Calculated properties

crystal	symmetry	system	method	remark	vacuum work function [eV]
ScPdIn2	Cmcm	(001) surface, 7.3 Å film	r²SCAN+D3(BJ)-ATM	doubtful: the differences between the cells may be largely numerical noise or rounding	4.0